First-principles data

CsPdBr3 [#72] was studied in r2SCAN+rVV10, where its theoretical least direct gap equals 1.44 eV.
Within hybrid DFT (HSE06), BaHgO2 [P-6m2] is found to have a theoretical least direct gap of 4.38 eV.
Ag2SnBr2F4 [I4/mmm] was studied in hybrid DFT (HSE06), where its theoretical least direct gap equals 0.94 eV.
CaCdS2 [#156] was studied in HSEsol, where its theoretical least direct gap equals 2.59 eV, its density equals 3.75 g/cm³ and its energy above competing phases equals 115 meV/atom.
Within hybrid DFT (HSE06), KMgI3 [#194] is found to have a theoretical least direct gap of 3.80 eV.
Hg3ZnSe4 [#121] was studied in hybrid DFT (HSE06), where its theoretical least direct gap equals 0.39 eV.
Li2HfS3 [Immm] was studied in hybrid DFT (HSE06), where its theoretical least direct gap equals 2.04 eV.
MoSCl [#216] was studied in hybrid DFT (HSE06), where its theoretical least direct gap equals 1.83 eV.